DFT results

pristine (100) face of MgO, ordered monolayer of the thiol C18H38S (R-SH → RS* + H*, R = octadecyl, H* on a surface anion), packing density 4.55 molecules/nm², 2 per supercell by rev-vdW-DF2 (remark: this kind of calculation missed its lab check; protons moved, so the layer isn't quite the equation's product) -> height of the monolayer's topmost atom above that of the uncoated surface, excluding hydrogen atoms 20.4 Å
bare monoclinic ZrO2(001), ordered monolayer of the alcohol C18H38O (R-OH → RO* + H*, R = octadecyl, H* on a surface anion), 2.48 molecules per nm², 2 per cell by rev-vdW-DF2 (remark: this kind of calculation missed its lab check) -> height of the monolayer's topmost atom above that of the uncoated surface, excluding hydrogen atoms 11.2 Å
clean rutile TiO2(110), ordered monolayer of the phosphonic acid C6H6F9O3P (R-PO(OH)2 → RPO3H* + H*, R = 1H,1H,2H,2H-perfluorohexyl, H* on a surface anion), packing density 3.49 molecules/nm², 2 per supercell by rev-vdW-DF2 (remark: this kind of calculation missed its lab check; sensitive to the slab's thickness; protons moved, so the layer isn't quite the equation's product) -> height of the monolayer's topmost atom above that of the uncoated surface, excluding hydrogen atoms 10.2 Å
OH-terminated 4H-SiC(0001), one OH per outermost Si atom, ordered monolayer of the aminosilane C15H36N2Si (O-H* + R-SiMe2(NMe2) → O-SiMe2R* + HNMe2, R = 11-aminoundecyl), packing density 3.05 molecules/nm², 1 per supercell by rev-vdW-DF2 (remark: this kind of calculation missed its lab check; on the hexagonally stacked one of this polytype's two terraces) -> height of the monolayer's topmost atom above that of the uncoated surface, excluding hydrogen atoms 11.9 Å
bare Co(0001) surface, ordered monolayer of the carboxylic acid C13H10O2 (R-COOH → RCOO* + ½ H2, R = biphenyl-4-yl), packing density 3.17 molecules/nm², 1 per supercell by rev-vdW-DF2 (remark: this kind of calculation missed its lab check) -> height of the monolayer's topmost atom above that of the uncoated surface, excluding hydrogen atoms 8.7 Å
pristine (100) face of ZrN, ordered monolayer of the amine C8H19N (R-NH2 → RNH2*, R = octyl), packing density 3.18 molecules/nm², 1 per supercell by rev-vdW-DF2 (remark: this kind of calculation missed its lab check) -> height of the monolayer's topmost atom above that of the uncoated surface, excluding hydrogen atoms 8.1 Å
bare RuO2(110), ordered monolayer of the carboxylic acid C13H26O2 (R-COOH → RCOO* + H*, R = dodecyl, H* on a surface anion), 5.1 molecules per nm², 2 per cell by rev-vdW-DF2 (remark: this kind of calculation missed its lab check; r2SCAN+rVV10's magnetism here may be an artefact; not every molecule is bonded to the surface; protons moved, so the layer isn't quite the equation's product; without spin, though the layer may be magnetic) -> height of the monolayer's topmost atom above that of the uncoated surface, excluding hydrogen atoms 16.0 Å
clean rutile SnO2(110), ordered monolayer of the amine C4H11N (R-NH2 → RNH2*, R = butyl), packing density 4.66 molecules/nm², 2 per supercell by rev-vdW-DF2 (remark: this kind of calculation missed its lab check; sensitive to the slab's thickness; not every molecule is bonded to the surface) -> height of the monolayer's topmost atom above that of the uncoated surface, excluding hydrogen atoms 5.7 Å
bare Nb(110) surface, ordered monolayer of the carboxylic acid C5H10O2 (R-COOH → RCOO* + ½ H2, R = butyl), packing density 3.72 molecules/nm², 2 per supercell by rev-vdW-DF2 (remark: this kind of calculation missed its lab check; a carboxylate has bent over, and binds through its carbon too) -> height of the monolayer's topmost atom above that of the uncoated surface, excluding hydrogen atoms 5.4 Å
pristine (100) face of TiN, ordered monolayer of the alcohol C4H10O (R-OH → RO* + ½ H2, R = butyl), packing density 4.48 molecules/nm², 2 per supercell by rev-vdW-DF2 (remark: this kind of calculation missed its lab check) -> height of the monolayer's topmost atom above that of the uncoated surface, excluding hydrogen atoms 5.4 Å
H-terminated Si(111) (one H per surface Si atom), ordered monolayer of the alkene C13H24 (Si-H* + R-CH=CH2 → Si-CH2CH2R*, R = undec-10-enyl), packing density 5.21 molecules/nm², 2 per supercell by rev-vdW-DF2 (remark: this kind of calculation missed its lab check) -> height of the monolayer's topmost atom above that of the uncoated surface, excluding hydrogen atoms 16.9 Å
pristine (110) face of RuAl, ordered monolayer of the carboxylic acid C13H26O2 (R-COOH → RCOO* + ½ H2, R = dodecyl), packing density 3.99 molecules/nm², 1 per supercell by rev-vdW-DF2 (remark: this kind of calculation missed its lab check; r2SCAN+rVV10's magnetism here may be an artefact) -> height of the monolayer's topmost atom above that of the uncoated surface, excluding hydrogen atoms 13.9 Å
bare Cu(110) surface, ordered monolayer of the thiol C12H26S (R-SH → RS* + ½ H2, R = dodecyl), packing density 3.72 molecules/nm², 1 per supercell by rev-vdW-DF2 (remark: this kind of calculation missed its lab check; without the metal adatoms that real thiolates bind) -> height of the monolayer's topmost atom above that of the uncoated surface, excluding hydrogen atoms 11.5 Å
bare Pt(111) surface, ordered monolayer of C6H6O (R-OH → RO* + ½ H2, R = phenyl), packing density 4.28 molecules/nm², 2 per supercell by rev-vdW-DF2 (remark: this kind of calculation missed its lab check) -> height of the monolayer's topmost atom above that of the uncoated surface, excluding hydrogen atoms 4.9 Å